Task: estimate the r2SCAN result for Se1 Si3 Zr2 in Cmcm.
Answer: formation energy from the elements -0.93 eV/atom

Task: estimate the r2SCANh result for Cl5 Cu1 Na4 in C2/m.
Answer: formation energy from the elements -1.80 eV/atom

Task: estimate the r2SCAN+rVV10 result for Ge4 Te5 in P$\bar{3}$m1.
Answer: formation energy from the elements -0.03 eV/atom

Q: What does r2SCAN give for Co6Sn2N in Fm-3m?
A: The formation energy from the elements is 0.12 eV/atom.

Q: What does r2SCAN give for Al1 Co2 Nd1 in Pmma?
A: The formation energy from the elements is -0.23 eV/atom.

Task: estimate the r2SCAN result for La1 N5 Zr3 in Cmcm.
Answer: formation energy from the elements -1.83 eV/atom

Task: estimate the HSE06 result for Ca5Si2O8(O2) in P21/c.
Answer: formation energy from the elements -2.91 eV/atom

Task: estimate the r2SCAN result for chalcopyrite BeCN2 in I-42d.
Answer: formation energy from the elements -0.46 eV/atom

Q: What does r2SCAN give for C4 Ca2 Hf3 O2 Zr1 in Pmma?
A: The formation energy from the elements is -1.69 eV/atom.

Task: estimate the r2SCAN result for Fe2 Sb1 Te3 in P2$_1$.
Answer: formation energy from the elements -0.01 eV/atom

Task: estimate the HSE06+D3 result for Bi4 Cu1 Lu2 Mg2 Ni1 in R3m.
Answer: formation energy from the elements -0.55 eV/atom

Q: What does r2SCAN+rVV10 give for Bi3 Br5 F10 Sb2 in C2/m?
A: The formation energy from the elements is -1.96 eV/atom.